Computed values

Formula	Symmetry	Case	Functional	Remark	Lattice relaxation energy in charge state +2, starting from the relaxed structure of charge state +1 [eV]	Huang-Rhys parameter for charge state +2, from the relaxed geometry of charge state +1	Effective phonon frequency ħΩ for charge state +2 in the +2/+1 configuration coordinate diagram [meV]	Lattice relaxation energy in charge state +1, starting from the relaxed structure of charge state +2 [eV]	Huang-Rhys parameter for charge state +1, from the relaxed geometry of charge state +2	Effective phonon frequency ħΩ for charge state +1 in the +2/+1 configuration coordinate diagram [meV]
alpha-alumina	R$\bar{3}$c	Ga$_{Al}$-V$_{O}$ complex, N↑ − N↓ equivalent to 0 μB at q = +2 and 1 μB at q = +1, higher-lying local minimum at q = +1	DFT-HSE06	one charge is never the lowest (negative U); such values missed their lab check	1.51	26	50	1.52	26	50